Calculated properties

Task: estimate the r2SCAN+rVV10 result for a self-trapped electron polaron in chalcopyrite CuAlTe$_{2}$ (remark: no self-trapped carrier was found).
Answer: self-trapping energy 0.00 eV

Task: estimate the r2SCAN+rVV10 result for hole self-trapping in tetragonal AgIn$_{3}$P$_{2}$Se$_{2}$ (P$\bar{4}$m2) (remark: no self-trapped carrier was found).
Answer: self-trapping energy 0.00 eV

Task: estimate the r2SCAN+rVV10 result for the (211) surface of α-CsCl (Pm-3m) (ending in half a plane of CsCl over CsCl, from the bulk band edges).
Answer: VBM depth below vacuum 6.03 eV
As measured, CsCl (Pm-3m) has an ionisation energy of 7.71 eV (photoelectric threshold).

Task: estimate the r2SCAN+rVV10 with HSE06 band edges result for a V$_{\mathrm{Cd}}$ center in trigonal ordered CdSe$_{0.5}$S$_{0.5}$ (P3m1) (Wyckoff position 1b at (1/3, 2/3, 0.48)) (remark: further charges may be stable).
Answer: (-/2-) charge transition level above the VBM 1.04 eV and (-/2-) charge transition level below the CBM 0.70 eV

Task: estimate the DFT-r2SCAN result for the (110) surface of Ca5Te3O14 (Cmce) (ending in Ca over half a plane of Ca2O2 and O).
Answer: Δz of surface Ca (positive away from the slab center) -0.40 Å

Task: estimate the r2SCAN+rVV10 with HSE06 band edges result for a Nb$_{\mathrm{W}}$ center in trigonal ordered W$_{0.5}$Mo$_{0.5}$S$_{2}$ (P$\bar{3}$m1).
Answer: (0/-) charge transition level above the VBM 0.10 eV and (0/-) charge transition level below the CBM 1.25 eV

Task: estimate the DFT-r2SCAN result for a neutral Ga vacancy in Pt9Ga3B4 (P-62c) (Ga-rich).
Answer: formation energy without structural relaxation 1.96 eV and Δμ$_{tot}$ 0.0 μB

Q: What does r2SCAN+rVV10 give for tetragonal AgIn$_{2}$PSe$_{2}$ (I$\bar{4}$m2)?
A: The hull distance is 16 meV atom⁻¹, the cohesion energy is 3.34 eV atom⁻¹ and the D$_{calc}$ is 5.42 g/cc.

Task: estimate the r2SCAN+rVV10 with HSE06 band edges result for a S$_{\mathrm{Cl}}$ center in orthorhombic RbCdCl$_{3}$ (Pnma) (4c site (0.47, 0.25, 0.1), most favorable growth conditions for this defect).
Answer: energy of formation for net charge +3 with the electron chemical potential at the VBM -1.54 eV, energy of formation for net charge +2 with the electron chemical potential at the VBM -0.66 eV, energy of formation for net charge +1 with the electron chemical potential at the VBM -0.21 eV, energy of formation for net charge 0 with the electron chemical potential at the VBM 1.40 eV and energy of formation for net charge -1 with the electron chemical potential at the VBM 3.39 eV

Task: estimate the DFT-r2SCAN result for a neutral V$_{\mathrm{Sn}}$ center in stannite Cu$_{2}$CdSnS$_{4}$ (under tin-rich conditions).
Answer: formation energy without structural relaxation 4.19 eV

Q: What does DFT-r2SCAN give for a (1 1 0) slab of L12 MnPt$_{3}$ (top layer a half-occupied layer of MnPt, then 2 Pt)?
A: The surface energy per unit area is 2.18 J/m2.

Q: What does DFT-r2SCAN give for the (20-1) surface of CoV2Se4 (C2/m) (ending in Se over VSe)?
A: The surface energy per unit area is 0.36 J/m2.

Task: estimate the r2SCAN+rVV10 result for Ag2HgGeSe4 (I-42m).
Answer: Fermi-level DOS including spin-orbit effects 0.00 per eV per atom

Q: What does DFT-HSE06 give for the (Sn$_{\mathrm{Ga}}$ + Ga$_{\mathrm{As}}$) complex in zinc-blende GaAs (remark: Ga_As–Sn_Ga(0) can rearrange into a lower defect)?
A: The M$_{tot}$ (q = 0) is 1 μB.

Q: What does r2SCAN with HSE06 band edges give for a V_Ga center in Ir2GaBiS6 (P2_1/m) (remark: further charges may be stable)?
A: The no-phonon line energy for hole trapping by the defect in charge state -2 is 0.85 eV, the relaxation energy for hole capture in charge state -2 is 0.18 eV, the ⟨ħω⟩ (h⁺ capture, initial q = -2) is 29 meV, the lower limit of the Huang-Rhys parameter for hole capture at q = -2 is 6.3, the classical barrier ΔE$_{b}$ for non-radiative hole capture in the -2 charge state is 0.61 eV and the peak emission energy E$_{em}$ for hole capture at charge -2 (if radiative) is 0.67 eV.

Q: What does r2SCAN with HSE06 band edges give for a Ca$_{\mathrm{In}}$ center in monoclinic CaIn$_{2}$F$_{8}$ (C2/m) (remark: further charges may be stable)?
A: The zero-phonon line for electron capture in charge state 0 is 4.94 eV, the lattice relaxation energy for electron capture by the 0 charge state is 2.62 eV, the mean phonon energy E$_{ph}$ for capture of an electron by the 0 charge state is 55 meV, the Huang–Rhys factor (lower bound) for electron capture in the 0 charge state is 47.7, the classical barrier height E$_{b}$ for radiationless electron capture at defect charge 0 is 0.52 eV and the luminescence peak if a centre of charge 0 captures an electron radiatively is 2.32 eV.